Simulation summary

Within ωB97X-D3(BJ), gaseous Zn(EtCp) (name: (ethylcyclopentadienyl)zinc) is found to have a vibrational zero-point energy of 3.817 eV. gaseous POBr3 (name: tribromooxophosphorus) was studied in ωB97X-D3(BJ), where its vibrational zero-point energy equals 0.228 eV, its minimum harmonic frequency ω_min equals 118 cm^-1 and its highest harmonic vibrational frequency equals 1339 cm^-1. gaseous SiH2(iBu)⁺ (singlet, cation of: dihydrido(isobutyl)silicon) was studied in ωB97X-D3(BJ), where its vibrational zero-point energy equals 3.783 eV. gaseous PdS (name: palladium monosulfide) was studied in ωB97X-D3(BJ), where its vibrational zero-point energy equals 0.028 eV and its harmonic vibrational wavenumber equals 454 cm^-1. Within ωB97X-D3(BJ), gaseous Rh(OH)2 (name: dihydroxorhodium) is found to have a vibrational zero-point energy of 0.670 eV, a minimum harmonic frequency ω_min of 128 cm^-1 and a highest harmonic vibrational frequency of 3915 cm^-1. gaseous RuBr3⁻ (quintet, anion of: ruthenium tribromide) was studied in ωB97X-D3(BJ), where its vibrational zero-point energy equals 0.052 eV. Within ωB97X-D3(BJ), gaseous TiH2Cl⁻ (triplet, anion of: chlorodihydridotitanium) is found to have a vibrational zero-point energy of 0.256 eV. gaseous WFCl3 (name: trichlorofluorotungsten) was studied in ωB97X-D3(BJ), where its vibrational zero-point energy equals 0.151 eV, its minimum harmonic frequency ω_min equals 70 cm^-1 and its highest harmonic vibrational frequency equals 682 cm^-1.